Relaxed structures from a DFT study of interstitial O near the interface of amorphous HfO2 on amorphous Al2O3

They can include metastable forms and reference structures, such as a clean host or a free molecule. Learned potentials proposed many of the starting structures, and made any amorphous part.

A periodic cell (Al52Hf40O159, charge -2), relaxed in r2SCAN:
251
Lattice="11 0 0 0 11 0 0 0 23.3476" pbc="T T T"
Al 7.681 5.707 0.007
O 0.729 4.561 0.068
O 2.182 0.204 0.293
O 9.698 3.028 0.322
Hf 10.91 6.511 0.307
Hf 1.098 9.499 0.334
Hf 4.875 2.223 0.514
O 3.811 5.535 0.562
O 6.778 7.17 0.613
Hf 8.188 1.798 0.923
Hf 4.378 10.037 1.036
Hf 7.786 8.877 1.121
O 9.599 7.943 1.202
O 4.231 7.872 1.449
O 8.344 10.848 1.387
O 0.941 1.99 1.536
O 1.197 7.728 1.502
O 7.408 5.003 1.632
O 4.086 0.985 1.862
Hf 5.362 5.804 1.914
O 5.003 3.734 2.008
O 10.068 5.508 1.976
O 6.085 9.725 1.978
Hf 10.723 3.588 2.2
O 0.391 10.07 2.183
O 6.563 1.559 2.373
O 2.919 9.867 2.46
Hf 2.184 0.795 2.651
O 9.159 2.235 2.671
O 1.488 4.253 2.95
Hf 10.559 8.363 2.996
Hf 2.76 7.939 3.139
O 8.329 9.06 3.178
O 3.752 6.23 3.296
Hf 8.405 5.348 3.417
Hf 7.281 10.924 3.42
O 6.484 6.482 3.563
Hf 5.318 2.663 3.743
O 1.043 7.168 3.948
O 3.472 1.837 4.072
O 9.768 4.034 4.079
O 9.383 7.041 4.159
O 7.085 3.887 4.267
O 1.239 0.844 4.411
Hf 2.507 4.973 4.4
O 8.918 0.447 4.581
O 4.492 4.304 4.619
O 6.263 9.72 4.721
Hf 7.464 7.958 4.763
Hf 8.624 2.53 4.867
O 3.272 8.584 4.917
O 10.778 9.128 4.926
O 6.51 1.482 5.048
Hf 10.753 0.045 5.456
O 1.876 3.442 5.537
O 7.817 5.977 5.646
Hf 5.776 5.527 5.682
Hf 10.914 7.192 5.933
O 5.743 7.522 5.939
Hf 2.628 1.581 6.026
Hf 4.685 9.284 6.039
O 4.192 0.252 6.091
O 10.393 2.027 6.122
O 1.683 6.01 6.075
O 10.327 5.246 6.232
O 8.459 8.736 6.221
O 8.304 3.231 6.771
O 1.467 10.977 6.785
O 4.38 2.789 6.864
O 4.067 5.575 6.923
Hf 5.694 1.268 7.143
Hf 0.806 4.16 7.078
O 1.103 8.184 7.311
Hf 8.602 5.172 7.425
O 9.962 10.633 7.424
O 7.761 0.887 7.517
O 6.49 4.984 7.536
Hf 7.969 9.903 7.638
O 5.92 10.149 7.692
O 1.711 2.415 7.827
Hf 2.746 6.907 7.79
O 9.657 7.072 7.785
O 3.793 8.686 7.889
Hf 9.475 1.856 7.987
Hf 0.724 9.933 8.34
O 10.187 3.818 8.395
Hf 4.864 4.169 8.431
O 1.544 5.389 8.501
O 3.982 0.845 8.734
O 6.021 2.469 8.803
O 0.098 0.835 9.346
O 4.172 5.943 9.404
O 8.48 9.271 9.411
Hf 4.366 9.965 9.443
O 8.503 5.496 9.486
Hf 2.254 1.67 9.633
O 3.289 3.526 9.671
O 2.197 10.355 9.726
Hf 9.514 7.349 9.796
O 8.948 2.192 9.94
O 0.088 8.682 9.898
O 2.323 7.326 10.017
O 5.84 8.472 10.042
Hf 2.268 5.206 10.369
O 5.947 10.99 10.416
Hf 9.643 4.058 10.49
O 0.885 3.726 10.558
Hf 5.551 1.98 10.721
O 5.667 4.027 10.77
Hf 4.572 7.188 10.946
O 10.617 6.031 10.975
Hf 7.314 9.612 11.069
Hf 10.245 0.844 11.237
O 3.715 1.507 11.268
O 3.7 9.026 11.278
Hf 1.577 8.902 11.365
O 8.438 7.849 11.468
O 1.301 1.413 11.621
O 8.327 0.265 11.739
O 8.301 4.447 12.015
Al 6.563 4.753 12.034
O 6.189 6.502 12.041
O 10.194 2.692 12.095
O 3.258 5.928 12.055
O 0 10.1 12.084
Al 0.899 3.15 12.242
O 6.49 2.043 12.572
Al 2.757 1.184 12.744
Al 10.783 6.262 12.737
O 1.149 7.441 12.834
Al 7.553 7.322 12.954
O 6.902 9.079 12.996
O 0.681 4.762 13.097
O 2.136 10.419 13.223
Al 8.153 1.324 13.264
O 2.27 2.893 13.376
O 9.117 6.321 13.545
O 4.259 0.599 13.639
O 9.84 0.715 13.681
Al 2.751 6.578 13.652
O 6.613 4.565 13.824
Al 0.337 10.647 13.855
Al 8.402 4.532 13.952
O 3.563 8.163 13.977
Al 5.655 1.53 14.064
O 8.654 2.794 14.258
Al 3.598 9.985 14.257
O 7.037 0.466 14.462
O 4.389 5.827 14.468
Al 1.547 4.064 14.702
O 6.772 7.271 14.722
Al 6.848 9.706 14.654
O 0.887 1.174 14.872
Al 10.233 2.095 14.898
Al 4.915 7.49 15
Al 5.413 4.571 15.106
O 1.962 5.817 15.1
O 10.83 9.61 15.206
O 5.278 2.743 15.303
O 10.847 3.794 15.347
O 5.194 9.454 15.274
O 8.228 9.161 15.619
O 8.441 5.183 15.769
O 3.08 10.77 15.783
Al 8.199 7.28 15.884
Al 2.196 1.316 16.044
O 2.413 3.157 16
O 9.968 7.074 16.21
O 9.681 1.19 16.314
Al 9.34 10.393 16.346
Al 10.252 5.179 16.437
Al 0.06 8.435 16.509
O 4.237 7.3 16.647
O 5.862 4.921 16.827
Al 2.317 6.25 16.841
Al 4.327 10.238 17.011
Al 5.57 2.279 17.051
O 1.625 7.924 17.174
O 5.4 0.595 17.328
O 7.286 2.816 17.287
Al 7.608 4.649 17.292
O 0.713 5.553 17.373
O 7.328 7.121 17.461
Al 8.545 1.63 17.551
O 10.377 9.698 17.636
O 8.033 10.954 17.584
O 2.482 1.495 17.752
Al 2.633 3.326 17.813
Al 5.556 7.507 17.791
O 9.571 4.39 17.927
O 3.17 5.137 17.942
O 5.478 9.231 18.009
O 4.48 3.101 18.123
O 2.959 10.062 18.242
Al 4.868 4.815 18.478
Al 6.798 10.261 18.612
Al 2.061 8.676 18.714
O 1.147 3.528 18.885
Al 0.178 5.045 19.031
O 9.171 2.015 19.122
O 7.555 5.071 19.051
O 5.275 6.46 19.145
Al 7.95 6.959 19.238
Al 2.711 0.532 19.277
Al 10.67 10.386 19.26
O 7.603 8.861 19.438
Al 8.808 3.821 19.547
O 9.655 6.921 19.517
O 0.868 0.622 19.583
O 0.635 8.992 19.725
O 6.689 0.407 20.04
O 3.006 7.949 19.98
Al 0.995 2.318 20.146
O 1.02 6.298 20.056
O 2.768 2.088 20.238
O 5.126 4.325 20.355
O 9.401 10.725 20.404
Al 8.245 1.255 20.517
O 10.252 4.238 20.504
Al 10.892 7.592 20.513
O 3.743 10.706 20.582
O 7.81 3.012 20.779
Al 5.672 6.015 20.93
Al 2.583 6.402 20.872
O 7.181 6.962 20.924
Al 3.754 3.217 21.091
Al 7.167 8.687 21.127
Al 3.925 8.956 21.133
O 2.745 4.676 21.207
Al 5.319 0.289 21.273
O 5.612 9.372 21.432
O 5.146 2.136 21.495
Al 6.401 3.433 21.637
O 4.333 6.97 21.686
O 0.488 2.407 21.847
O 10.956 8.134 22.241
Al 9.316 10.538 22.157
O 8.38 0.991 22.292
Al 10.384 3.909 22.291
O 6.398 5.062 22.323
O 8.208 9.209 22.448
O 1.962 6.567 22.616
O 9.343 5.552 22.695
O 3.128 8.969 22.813
O 10.831 10.891 22.911
O 3.282 3.065 22.966
Al 2.49 4.698 23.018
O 5.263 0.286 23.076
Al 0.865 1.356 23.226
O 6.716 2.798 23.327
Al 3.521 7.197 23.302

A periodic cell (Al52Hf40O159, charge -2), relaxed in r2SCAN:
251
Lattice="11 0 0 0 11 0 0 0 23.3476" pbc="T T T"
O 6.539 2.633 0.012
O 0.664 4.57 0.008
Al 7.963 5.343 0.024
Al 3.349 7.139 0.021
Al 0.503 1.7 0.192
Hf 0.058 6.591 0.255
Hf 1.241 9.438 0.391
Hf 4.702 2.157 0.497
O 3.74 5.465 0.569
O 7.189 7.003 0.683
Hf 8.257 1.989 0.834
O 2.665 10.82 0.807
Hf 4.547 9.83 0.983
O 10.252 8.561 1.083
Hf 8.096 8.718 1.051
O 1.805 7.585 1.253
O 4.483 7.766 1.311
O 10.242 2.246 1.365
O 8.514 10.966 1.412
O 1.625 1.915 1.596
O 7.516 4.795 1.717
O 6.403 9.631 1.736
Hf 5.438 5.772 1.794
O 5.037 3.715 1.986
O 10.005 6.228 2.064
O 4.553 1.097 2.185
O 1.17 9.664 2.567
O 7.178 1.799 2.747
Hf 2.512 0.45 2.786
O 3.796 9.811 2.919
Hf 0.34 2.829 3.006
O 1.492 4.375 2.983
Hf 2.889 8.002 3.14
Hf 10.644 8.096 3.072
O 8.516 8.91 3.112
Hf 7.426 10.824 3.165
O 3.889 6.26 3.319
Hf 8.474 5.279 3.404
O 6.604 6.446 3.484
Hf 5.229 2.607 3.687
O 9.52 3.519 3.745
O 1.222 7.024 3.826
O 0.812 1.075 3.986
O 3.351 1.747 4.214
O 6.968 3.956 4.387
O 9.461 6.968 4.358
O 8.856 0.463 4.518
Hf 2.498 5.159 4.451
O 4.38 4.207 4.616
O 6.352 9.711 4.629
Hf 7.48 7.927 4.734
O 10.813 9.095 4.943
Hf 8.254 2.436 5.061
O 3.199 8.37 5.118
O 6.315 1.63 5.286
Hf 10.715 0.059 5.375
O 1.725 3.476 5.463
Hf 5.735 5.495 5.593
O 7.77 5.974 5.671
O 5.749 7.522 5.855
Hf 4.692 9.292 5.952
O 4.144 0.237 6.146
O 10.231 2.004 6.107
O 1.518 6.049 6.12
Hf 10.722 7.223 6.072
Hf 2.702 1.726 6.193
O 10.189 5.159 6.153
O 8.509 8.664 6.231
O 1.407 0.091 6.621
O 3.97 5.603 6.817
O 8.185 3.229 6.888
O 4.272 2.822 6.967
Hf 0.722 4.225 7.075
Hf 5.648 1.252 7.234
O 1.059 8.26 7.331
Hf 8.506 5.159 7.44
O 9.946 10.629 7.388
O 7.751 0.886 7.51
O 6.394 5.022 7.505
Hf 7.953 9.891 7.59
Hf 2.708 6.973 7.71
O 5.915 10.139 7.656
O 9.666 7.013 7.817
O 1.61 2.491 7.857
O 3.787 8.726 7.872
Hf 9.483 1.835 8.021
Hf 0.722 9.994 8.3
O 10.134 3.84 8.399
Hf 4.814 4.221 8.461
O 1.497 5.459 8.489
O 3.884 0.873 8.702
O 5.966 2.515 8.84
O 0.043 0.871 9.343
O 4.115 6.008 9.364
O 8.407 9.261 9.373
Hf 4.307 9.986 9.427
O 8.448 5.535 9.499
Hf 2.205 1.748 9.673
O 3.222 3.59 9.679
O 2.154 10.401 9.716
Hf 9.486 7.38 9.83
O 0.031 8.762 9.852
O 8.892 2.22 9.954
O 2.267 7.385 10.027
O 5.788 8.512 10.044
O 5.905 0.038 10.362
Hf 2.188 5.277 10.358
Hf 9.593 4.075 10.494
O 0.842 3.751 10.551
Hf 5.539 2.018 10.77
O 5.609 4.074 10.778
Hf 4.518 7.223 10.939
O 10.601 6.07 10.974
Hf 7.257 9.642 11.05
Hf 10.198 0.868 11.262
O 3.686 1.556 11.269
O 3.658 9.072 11.267
Hf 1.534 8.938 11.354
O 8.416 7.898 11.474
O 1.27 1.444 11.62
O 8.274 0.292 11.732
O 8.251 4.467 12.005
Al 6.517 4.805 12.035
O 3.227 5.96 12.045
O 6.156 6.551 12.027
O 10.162 2.727 12.094
O 10.959 10.124 12.082
Al 0.867 3.187 12.246
O 6.451 2.065 12.604
Al 10.761 6.292 12.748
Al 2.727 1.207 12.753
O 1.12 7.476 12.829
Al 7.518 7.359 12.958
O 6.861 9.116 12.982
O 0.666 4.795 13.083
O 2.103 10.444 13.213
Al 8.11 1.339 13.277
O 2.229 2.906 13.385
O 9.086 6.34 13.526
O 4.229 0.618 13.638
O 9.817 0.743 13.652
Al 2.735 6.593 13.659
O 6.574 4.602 13.816
Al 8.361 4.551 13.947
Al 0.309 10.661 13.866
O 3.536 8.184 13.979
Al 5.618 1.542 14.108
O 8.612 2.81 14.251
Al 3.561 10.002 14.262
O 7.009 0.475 14.469
O 4.365 5.859 14.476
Al 1.522 4.062 14.717
O 6.75 7.307 14.716
Al 6.819 9.714 14.658
O 0.848 1.178 14.89
Al 10.196 2.106 14.897
Al 4.888 7.522 15.022
Al 5.388 4.602 15.117
O 1.941 5.813 15.096
O 10.797 9.614 15.202
O 5.241 2.785 15.308
O 10.807 3.802 15.31
O 5.165 9.473 15.275
O 8.201 9.173 15.62
O 8.394 5.202 15.749
O 3.04 10.769 15.782
Al 8.171 7.29 15.896
O 2.364 3.155 16.03
Al 2.159 1.308 16.074
O 9.945 7.073 16.202
O 9.617 1.192 16.293
Al 10.201 5.164 16.42
Al 9.306 10.398 16.358
Al 0.034 8.438 16.512
O 4.255 7.334 16.672
O 5.838 4.91 16.842
Al 2.252 6.217 16.849
Al 4.328 10.249 17.007
Al 5.523 2.323 17.068
O 1.602 7.899 17.146
O 5.34 0.643 17.241
O 7.253 2.811 17.315
Al 7.594 4.64 17.295
O 0.667 5.494 17.351
O 7.321 7.13 17.478
Al 8.518 1.628 17.571
O 10.35 9.706 17.634
O 8.011 10.949 17.61
O 2.454 1.488 17.78
Al 5.556 7.522 17.834
Al 2.58 3.318 17.857
O 9.499 4.33 17.867
O 3.14 5.143 17.954
O 5.509 9.261 18.034
O 4.438 3.112 18.183
O 2.957 10.053 18.218
Al 4.85 4.829 18.509
Al 2.098 8.643 18.681
Al 6.864 10.197 18.685
O 1.101 3.499 18.948
Al 0.14 5.039 19.03
O 9.201 1.973 19.131
O 7.547 5.071 19.052
O 5.28 6.451 19.174
Al 2.694 0.494 19.3
Al 7.975 6.928 19.261
Al 10.683 10.362 19.269
Al 8.749 3.774 19.526
O 9.695 6.909 19.48
O 7.678 8.831 19.479
O 0.859 0.6 19.617
O 0.666 8.968 19.654
O 3.071 7.904 19.913
O 1.063 6.288 19.959
O 6.749 0.32 20.115
Al 0.954 2.283 20.237
O 2.717 2.015 20.297
O 5.16 4.319 20.409
O 10.158 4.315 20.449
Al 10.954 7.574 20.48
O 9.489 10.721 20.493
Al 8.294 1.215 20.553
O 3.788 10.618 20.552
O 7.696 2.919 20.682
Al 2.641 6.343 20.772
O 7.198 6.946 20.933
Al 3.76 3.17 21.039
Al 5.709 5.989 21.011
O 2.741 4.609 21.093
Al 3.99 8.846 21.128
Al 7.247 8.669 21.178
Al 5.314 0.24 21.284
O 5.121 2.072 21.432
O 5.667 9.317 21.525
Al 6.376 3.38 21.663
O 4.328 6.916 21.704
O 0.293 2.471 21.924
Al 10.301 4.103 22.221
O 0.166 8.21 22.159
Al 9.527 10.579 22.262
O 8.554 1.044 22.355
O 6.455 5.01 22.413
O 1.95 6.45 22.449
O 8.359 9.242 22.44
O 9.51 5.949 22.585
O 3.143 8.897 22.747
O 3.21 3.033 22.877
Al 2.434 4.661 22.918
O 5.183 0.267 23.086
O 8.84 3.687 23.101
O 0.066 10.999 23.079

A periodic cell (Al52Hf40O159, charge +2), relaxed in r2SCAN:
251
Lattice="11 0 0 0 11 0 0 0 23.3476" pbc="T T T"
O 0.691 4.608 0.012
Hf 0.005 6.783 0.085
O 7.054 7.738 0.097
O 6.611 2.327 0.211
O 9.342 3.588 0.333
Hf 5.25 9.224 0.457
O 3.458 5.423 0.679
Hf 1.97 10.019 0.699
Hf 4.603 1.839 0.824
Hf 8.382 1.951 1.028
O 1.854 7.808 1.136
O 4.542 7.463 1.21
O 10.192 8.366 1.177
Hf 8.289 9.094 1.187
O 2.691 0.86 1.34
O 10.693 1.812 1.301
O 7.346 5.439 1.41
O 8.471 0.038 1.585
O 3.745 9.725 1.81
Hf 10.928 3.794 1.859
Hf 5.222 5.609 1.942
O 10.242 5.82 1.91
O 5.051 3.597 1.997
O 6.44 9.614 1.971
O 1.968 3.354 2.252
O 1.316 9.764 2.604
O 5.142 0.926 2.689
O 7.483 2.047 2.908
O 1.649 4.532 2.919
Hf 3.067 8.059 2.857
Hf 8.448 5.431 3.151
Hf 10.885 8.238 3.163
O 8.564 9.1 3.249
Hf 3.078 0.283 3.322
Hf 7.279 0.023 3.4
O 9.572 3.67 3.386
O 3.981 6.385 3.432
O 6.651 6.544 3.512
O 1.478 7.118 3.747
Hf 5.471 2.752 3.854
O 9.488 6.963 4.158
O 3.62 2.008 4.283
O 3.498 9.432 4.347
O 7.166 4.173 4.354
O 8.996 0.605 4.518
O 1.471 0.839 4.482
O 4.546 4.38 4.627
Hf 7.497 8.047 4.718
Hf 2.626 5.399 4.75
Hf 8.514 2.611 4.939
O 10.896 9.153 4.923
O 6.536 9.913 4.96
O 6.533 1.678 5.272
Hf 10.844 0.147 5.412
O 1.891 3.664 5.511
Hf 5.746 5.702 5.621
O 5.634 7.722 5.671
O 7.71 6.294 5.918
Hf 4.663 9.427 6.048
O 4.174 0.4 6.082
O 10.357 2.18 6.107
O 9.964 5.124 6.104
O 1.225 6.138 6.105
Hf 10.388 7.239 6.142
Hf 2.627 1.785 6.177
O 8.688 8.653 6.211
O 3.724 6.111 6.366
O 1.422 0.108 6.87
O 8.117 3.197 6.857
O 4.32 2.92 7.046
Hf 0.555 4.195 6.979
Hf 5.667 1.343 7.238
O 0.838 8.28 7.335
O 9.893 10.72 7.33
O 6.195 5.063 7.495
Hf 8.355 5.128 7.502
Hf 7.918 9.903 7.52
O 7.693 0.871 7.644
Hf 2.426 7.028 7.735
O 3.614 8.783 7.737
O 5.836 10.177 7.661
O 1.57 2.535 7.83
O 9.565 6.907 7.912
Hf 9.415 1.855 8.027
O 10.037 3.862 8.406
O 1.466 5.334 8.405
Hf 0.607 10.029 8.369
O 3.833 0.855 8.666
Hf 4.851 4.109 8.689
O 5.992 2.438 8.957
O 10.986 0.872 9.346
O 4.036 6.001 9.284
O 8.34 9.258 9.306
Hf 4.229 9.964 9.406
Hf 2.156 1.725 9.638
O 8.311 5.487 9.554
O 3.139 3.579 9.702
O 2.099 10.377 9.75
O 8.857 2.192 9.948
Hf 9.402 7.344 9.882
O 2.053 7.355 9.886
O 10.934 8.74 9.926
O 5.745 8.484 9.966
Hf 2.078 5.26 10.32
O 5.779 10.967 10.423
O 0.756 3.737 10.538
Hf 9.538 4.051 10.506
O 5.537 4.042 10.796
Hf 5.535 1.918 10.88
Hf 4.561 7.145 10.886
O 10.541 6.039 10.975
Hf 7.207 9.624 11.032
O 3.649 1.536 11.25
O 3.59 8.927 11.19
Hf 10.136 0.859 11.266
Hf 1.466 8.919 11.376
O 8.354 7.902 11.485
O 1.227 1.43 11.588
O 8.195 0.289 11.726
O 8.206 4.406 12.02
Al 6.489 4.767 12.043
O 3.171 5.992 11.982
O 6.145 6.518 12.005
O 10.105 2.697 12.099
O 10.915 10.118 12.081
Al 0.813 3.153 12.227
Al 2.684 1.189 12.727
O 6.413 2.072 12.673
Al 10.717 6.26 12.758
O 1.077 7.448 12.821
Al 7.478 7.341 12.977
O 6.799 9.098 12.967
O 0.613 4.757 13.068
O 2.07 10.424 13.174
Al 8.07 1.324 13.304
O 2.169 2.863 13.375
O 9.039 6.306 13.515
Al 2.718 6.597 13.636
O 4.177 0.619 13.651
O 9.773 0.722 13.66
O 6.543 4.625 13.818
Al 8.325 4.522 13.948
Al 0.271 10.647 13.857
O 3.508 8.184 13.988
Al 5.572 1.517 14.172
Al 3.517 9.989 14.249
O 8.569 2.786 14.282
O 6.981 0.459 14.49
O 4.331 5.89 14.509
Al 6.808 9.7 14.643
Al 1.473 4.022 14.679
O 6.735 7.299 14.725
O 0.799 1.131 14.924
Al 10.141 2.061 14.933
O 1.905 5.771 15.044
Al 4.879 7.551 15.037
Al 5.375 4.634 15.121
O 10.758 9.57 15.146
O 5.204 2.832 15.286
O 10.767 3.755 15.296
O 5.159 9.486 15.267
O 8.171 9.156 15.628
O 8.358 5.158 15.767
O 2.988 10.692 15.786
Al 8.162 7.269 15.904
O 2.313 3.118 16.009
Al 2.159 1.261 16.051
O 9.943 7.026 16.136
O 9.537 1.145 16.335
Al 10.132 5.112 16.383
Al 0.035 8.389 16.42
Al 9.277 10.352 16.362
O 4.367 7.488 16.725
O 5.854 4.921 16.849
Al 2.121 6.14 16.793
O 5.215 0.68 17.043
Al 5.482 2.351 17.017
Al 4.389 10.157 16.96
O 1.602 7.843 17.072
O 7.21 2.735 17.338
Al 7.589 4.539 17.31
O 0.601 5.407 17.296
O 7.383 7.148 17.523
O 10.384 9.651 17.572
Al 8.455 1.543 17.65
O 2.508 1.469 17.764
Al 2.591 3.332 17.802
O 8.04 10.84 17.761
O 9.457 4.24 17.877
O 3.125 5.194 17.885
Al 5.663 7.615 17.865
O 4.402 3.146 18.105
O 5.642 9.351 18.149
O 3.035 9.998 18.208
Al 4.822 4.882 18.449
Al 2.181 8.558 18.589
O 1.125 3.48 18.916
Al 0.054 4.971 18.959
Al 7.061 10.039 18.958
O 7.5 4.938 19.099
Al 10.815 10.344 19.133
O 9.11 1.938 19.224
O 5.445 6.513 19.197
Al 2.812 0.467 19.261
O 9.663 6.718 19.252
Al 7.917 6.791 19.304
O 0.966 0.578 19.557
Al 8.723 3.698 19.617
O 0.731 8.905 19.557
O 1.066 6.21 19.824
O 7.683 8.61 19.791
O 3.104 7.821 19.873
Al 1.073 2.269 20.18
O 4.911 4.399 20.244
Al 10.898 7.473 20.171
O 2.819 1.98 20.303
O 6.933 0.228 20.353
O 9.653 10.619 20.414
O 10.132 4.356 20.451
O 3.937 10.593 20.499
Al 8.517 1.11 20.76
Al 2.564 6.261 20.762
Al 5.598 5.874 20.965
Al 3.998 8.823 21.04
O 7.955 2.916 21.081
Al 3.839 3.165 21.054
O 7.265 6.678 21.167
Al 5.373 0.302 21.303
O 5.278 2.101 21.341
O 2.638 4.535 21.271
Al 7.312 8.448 21.554
O 4.249 6.822 21.733
O 5.68 9.17 21.664
O 0.295 2.498 21.782
O 10.578 8.112 21.801
Al 10.049 9.804 21.927
Al 6.52 3.176 21.992
Al 10.235 4.127 22.205
O 1.745 6.693 22.309
O 6.269 4.87 22.433
O 9.105 1.06 22.504
O 8.427 9.504 22.502
O 9.402 5.831 22.62
O 3.263 8.986 22.712
O 0.403 10.638 22.818
Al 10.803 1.31 22.97
O 3.434 2.911 22.951
Al 2.46 4.386 23.03
Al 7.618 5.972 22.997
O 5.103 0.168 23.111
Al 3.192 7.09 23.302
